First-principles data

α-AlF3(11-20), reaction Al(hfac)* + 2 F* → Al vacancy + AlF2(hfac)(g) at a top Al atom (originally bonded to 5 F), lateral cell area of 1.39 nm² by rev-vdW-DF2//r2SCAN+rVV10 (remark: not checked against measurements) => etch product desorption energy 3.72 eV